{"compound": "ordered Na0.75Li0.25Ta0.5Nb0.5O3", "space_group": "Cm, monoclinic", "method": "PBE", "energy of mixing from Li2TaNbO6 and Na2TaNbO6 in the Amm2 structure [meV/atom]": 1.588}